Simulation summary

1. Ba6SrCa2Zn3 (space group Cmm2), +3% biaxial strain in the (001) plane, other dimensions held: PET-MAD-S 1.6 (machine-learned potential) (remark: without LO-TO splitting) highest optical phonon frequency at Γ 130 cm^-1
2. cubic intermetallic HfAuCu4 (space group No. 216), at 2 GPa: HSE06 hybrid DFT (remark: without LO-TO splitting) highest optical phonon frequency at Γ 334 cm^-1
3. As3BN4 (space group P-43m), on the lattice of In3BN4: HSE06 hybrid DFT (remark: without LO-TO splitting) highest optical phonon frequency at Γ 706 cm^-1
4. B19 NbPt, +1.6% uniaxial strain along [001]: SG4 (remark: without LO-TO splitting) highest optical phonon frequency at Γ 216 cm^-1
5. monoclinic ordered Cs0.5KRb0.5AuP (space group No. 6), +2% biaxial strain in the (001) plane, other dimensions held: HSE06 hybrid DFT (remark: without LO-TO splitting) highest optical phonon frequency at Γ 295 cm^-1
6. tetragonal Na3H2F (space group No. 139): DFT (PBEsol) (remark: without LO-TO splitting) highest optical phonon frequency at Γ 876 cm^-1
7. Cs2KInI4 (space group P2/m): DFT (PBEsol) (remark: without LO-TO splitting) highest optical phonon frequency at Γ 105 cm^-1
8. monoclinic lutetium titanium oxide Lu2Ti2O7 (space group No. 12): HSE06 hybrid DFT (remark: without LO-TO splitting) highest optical phonon frequency at Γ 870 cm^-1